Compound, System, Method, Remark, Mean travel of the anions relative to the cations [Å], Effective charge of an anion over its travel [e]
polar orthorhombic HfO2 (space group 29) with a cation-site Si fraction of 6.25%, "(001) film with εxx = εyy = -2% in the film plane, one Hf30Si2O64 SQS supercell, homogeneous reversal via space group Pbcm, O atoms traversing the cation planes", r2SCAN+rVV10, -, 0.763, -2.01
wurtzite-type GaN with lutetium substituted on 41.7% of the cation sites, "zero stress, single Ga28Lu20N48 SQS, homogeneous polarization switching via the nonpolar h-BN-like phase", r2SCAN+rVV10, -, 1.157, -3.04
polar orthorhombic (Pca21) ZrO2, "(001) film, ε_biax = -3%, homogeneous ferroelectric switching, layer-swapping path (polar to spacer, spacer to polar)", r2SCAN+rVV10, -, 0.630, -2.08
polar orthorhombic (Pca21) ZrO2 with Nb on 12.5% of the cation sites and N on 6.25% of the anion sites, "stress-free, one quasi-random Zr28Nb4O60N4 cell, uniform polarization reversal with the polar and spacer layers swapping roles", r2SCAN+rVV10, -, 0.578, -2.04
"Ti/C co-substituted wurtzite AlN (4.17% of cation sites Ti, 4.17% of anion sites C)", "zero stress, single Al46Ti2C2N46 SQS, homogeneous polarization switching via the nonpolar h-BN-like phase", r2SCAN+rVV10, -, 1.152, -3.03
"Hf0.5Zr0.5O2:(Y,Ta) in the polar Pca2₁ phase, on 3.12% and 3.12% of cation sites respectively", "unstressed, one Hf15Zr15YTaO64 SQS, uniform polarization inversion, polar → tetragonal → reversed polar", r2SCAN+rVV10, -, 0.572, -1.96
polar orthorhombic ZrO2 (space group 29) with a cation-site Ge fraction of 6.25%, "(001) layer under equibiaxial strain of +2%, one Zr30Ge2O64 special quasi-random cell, domain-wall-free polarization reversal through the tetragonal phase", r2SCAN+rVV10, -, 0.407, -1.86
wurtzite Ga0.75Sc0.25N with In on 2.08% of the cation sites, "stress-free, one quasi-random Ga35Sc12InN48 cell, uniform polarization reversal through the layered hexagonal structure", r2SCAN+rVV10, -, 1.220, -3.00
polar orthorhombic Hf0.5Zr0.5O2 (space group 29) with a cation-site Ce fraction of 6.25%, "(111) layer under equibiaxial strain of 0%, one Hf15Zr15Ce2O64 special quasi-random cell, domain-wall-free polarization reversal through the tetragonal phase", r2SCAN+rVV10, -, 0.560, -1.95
polar orthorhombic (Pca21) HfO2 with Al on 12.5% of the cation sites and F on 6.25% of the anion sites, "stress-free, one quasi-random Hf28Al4O60F4 cell, uniform polarization reversal through the tetragonal structure", r2SCAN+rVV10, a more distorted form of the stress-free polar phase is lower; the tetragonal structure is distorted, 0.459, -1.79
"HfO2:(La,Nb) in the polar Pca2₁ phase, on 12.5% and 12.5% of cation sites respectively", "unstressed, a single quasi-random Hf24La4Nb4O64 supercell, uniform P reversal in which polar and spacer layers trade places", r2SCAN+rVV10, -, 0.543, -1.96
"orthorhombic Pca2₁ HfO2 with Zr on 25% of cation sites, the dopants ordered in consecutive neighbouring cation planes perpendicular to the polar phase's a axis", "uniform P → −P switching, O through the cation planes via Pbcm, unstressed Hf24Zr8O64 cell", r2SCAN+rVV10, -, 0.690, -2.04
wurtzite GaN with Zn on 4.17% of the cation sites and Ta on 2.08% of the cation sites, "stress-free, one quasi-random Ga45Zn2TaN48 cell, uniform polarization reversal through the layered hexagonal structure", r2SCAN+rVV10, -, 1.274, -2.97
"polar orthorhombic (Pca2_1) Hf0.5Zr0.5O2, Y on 6.25% of cation sites, Ge on 3.12% of cation sites, compensating O vacancies on 1.56% of O sites", "unstressed, a single quasi-random Zr15Hf14Y2GeO63 supercell, uniform P reversal in which polar and spacer layers trade places", r2SCAN+rVV10, -, 0.501, -1.96
polar orthorhombic ZrO2 (space group 29) with a cation-site Ce fraction of 9.38%, "unstressed, a single quasi-random Zr29Ce3O64 supercell, uniform P reversal in which polar and spacer layers trade places", r2SCAN+rVV10, -, 0.540, -1.96
wurtzite-type AlN with indium substituted on 33.3% of the cation sites, "(0001) film, -2% biaxial strain, Al32In16N48 SQS cell, homogeneous polarization switching via the h-BN-like structure", r2SCAN+rVV10, -, 1.337, -2.92
wurtzite ZnO with Cd on 16.7% of the cation sites, "stress-free, one quasi-random Zn40Cd8O48 cell, uniform polarization reversal through the layered hexagonal structure", r2SCAN+rVV10, -, 1.251, -2.00
polar orthorhombic HfO2 (space group 29) with a cation-site Ti fraction of 25%, "unstressed, a single quasi-random Hf24Ti8O64 supercell, uniform P reversal in which polar and spacer layers trade places", r2SCAN+rVV10, -, 0.476, -1.95
"ZrO2:(Y,Ta) in the polar Pca2₁ phase, on 3.12% and 3.12% of cation sites respectively", "unstressed, one Zr30YTaO64 SQS, uniform polarization inversion, SA-type oxygen displacement across the cation planes, Pbcm structure on the path", r2SCAN+rVV10, -, 0.699, -2.02
"magnesium-doped Hf0.5Zr0.5O2 in the polar Pca2_1 phase, Mg on 3.12% of cation sites with compensating V_O on 1.56% of O sites", "ε = -2% (biaxial), (001) film, Zr16Hf15MgO63 SQS supercell, uniform P reversal, spacer and polar layers trading places", r2SCAN+rVV10, -, 0.574, -2.03
polar orthorhombic Hf0.5Zr0.5O2 (space group 29) with a cation-site Ti fraction of 6.25%, "(111) film with εxx = εyy = -1% in the film plane, one Hf15Zr15Ti2O64 SQS supercell, homogeneous reversal via space group Pbcm, O atoms traversing the cation planes", r2SCAN+rVV10, -, 0.675, -2.03
polar orthorhombic (Pca21) ZrO2 with Ca on 6.25% of the cation sites and compensating vacancies on 3.12% of the O sites, "stress-free, one quasi-random Zr30Ca2O62 cell, uniform polarization reversal with oxygen crossing the cation planes, through Pbcm", r2SCAN+rVV10, the polar phase is strongly distorted, 0.862, -1.97
polar orthorhombic (Pca21) ZrO2 with Ba on 3.12% of the cation sites and compensating vacancies on 1.56% of the O sites, "(001) film at 0% biaxial strain, one quasi-random Zr31BaO63 cell, uniform polarization reversal with the polar and spacer layers swapping roles", r2SCAN+rVV10, -, 0.536, -1.97
"strontium-doped HfO2 in the polar Pca2_1 phase, Sr on 3.12% of cation sites with compensating V_O on 1.56% of O sites", "ε = 0% (biaxial), (001) film, Hf31SrO63 SQS supercell, uniform P reversal, spacer and polar layers trading places", r2SCAN+rVV10, -, 0.539, -1.95
"HfO2:(Al,Ta) in the polar Pca2₁ phase, on 3.12% and 3.12% of cation sites respectively", "unstressed, a single quasi-random Hf30AlTaO64 supercell, uniform P reversal in which polar and spacer layers trade places", r2SCAN+rVV10, -, 0.546, -1.95
wurtzite-type AlN with neodymium substituted on 25% of the cation sites, "zero stress, single Al36Nd12N48 SQS, homogeneous polarization switching via the nonpolar h-BN-like phase", r2SCAN+rVV10, -, 1.198, -2.96
ferroelectric orthorhombic (Pca2_1) Hf0.5Zr0.5O2 with 1.56% uncompensated oxygen vacancies (per O site), "unstressed, one Hf16Zr16O63 SQS, uniform polarization inversion, SA-type oxygen displacement across the cation planes, Pbcm structure on the path", r2SCAN+rVV10, -, 0.691, -2.03
wurtzite-type GaN with lanthanum substituted on 25% of the cation sites, "zero stress, single Ga36La12N48 SQS, homogeneous polarization switching via the nonpolar h-BN-like phase", r2SCAN+rVV10, -, 1.277, -2.97
"iron-doped HfO2 in the polar Pca2_1 phase, Fe on 6.25% of cation sites with compensating V_O on 1.56% of O sites", "unstressed, a single quasi-random Hf30Fe2O63 supercell, uniform P reversal in which polar and spacer layers trade places", r2SCAN+rVV10, -, 0.542, -1.94
polar orthorhombic ZrO2 (space group 29) with a cation-site Ti fraction of 6.25%, "(111) layer under equibiaxial strain of +3%, one Zr30Ti2O64 special quasi-random cell, domain-wall-free polarization reversal through the tetragonal phase", r2SCAN+rVV10, the polar phase is strongly distorted, 0.425, -1.94
"ZrO2:(Y,Nb) in the polar Pca2₁ phase, on 6.25% and 6.25% of cation sites respectively", "ε = -2% (biaxial), (001) film, Zr28Y2Nb2O64 SQS supercell, uniform P reversal, spacer and polar layers trading places", r2SCAN+rVV10, -, 0.608, -2.05
"polar orthorhombic (Pca2_1) ZrO2, Gd on 6.25% of cation sites, Si on 3.12% of cation sites, compensating O vacancies on 1.56% of O sites", "unstressed, one Zr29Gd2SiO63 SQS, uniform polarization inversion, polar → tetragonal → reversed polar", r2SCAN+rVV10, -, 0.452, -1.99